DFT results

RuCo3NiAg3 (P1) (P1 order with 43% unlike pairs) was studied in r2SCAN (remark: doubtful: it relaxed to a cell whose proportions differ from the given one's by over 8%), where its V/N equals 14 Å³ per atom.
Mg2AsBiO6 (R3) was studied in PBEsol, where its K0 equals 140 GPa.
Within HISS, Co2NiSi2 (R3m) is found to have a density of states N(E) averaged over approximately EF ± 0.2 eV of 0.327 states/eV per atom.
C18H24N2O4 (P-1) was studied in PBEsol+D3(BJ), where its harmonic average of the effective mass of holes over crystal directions equals 1.685 mₑ.